Simulation summary

PtS (P42/m), neutral sulfur vacancy, S-rich
functional: r2SCAN
unrelaxed formation energy: 4.24 eV
change of net moment: 0.0 μB